- TiW3N2 (Imm2): r²SCAN formation energy -0.54 eV per atom
- YScIn2N4 (Fmmm): DFT-LDA (remark: doubtful: it includes the strain energy of another functional's geometry) formation energy -1.09 eV per atom
- CdZn4Te5 (I-4m2): GGA-PBE formation energy -0.37 eV per atom
- Zr4Bi5P3 (Pm): PET-OMat-S (machine-learned potential) formation energy -0.46 eV per atom
- Ga2AlN3 (P6_3mc): r²SCAN formation energy -1.01 eV per atom
- ReSeTe (P-6m2): GGA-PBE (remark: doubtful: it includes the strain energy of another functional's geometry) formation energy 0.13 eV per atom
- SnTi3O8 (P3m1): RPBE (remark: doubtful: it includes the strain energy of another functional's geometry) formation energy -2.49 eV per atom
- Nb4AlC3 MAX phase: PET-OMAD-S (machine-learned potential) formation energy -0.62 eV per atom